Computed values

We ran Tersoff (force field) on GeSi₃ [Cm] (+2% uniaxial strain along [001]) and found that its volume is 23 Å³/atom.